Calculated properties

At the HSE06 hybrid DFT level, LiIn2GaAs2Te2 in P-4m2 shows a calculated minimum direct band gap of 1.21 eV and a calculated electronic band gap Eg with SOC included of 1.02 eV.
At the HSE06 hybrid DFT level, Be3BN3 in R3m shows a calculated minimum direct band gap of 7.54 eV.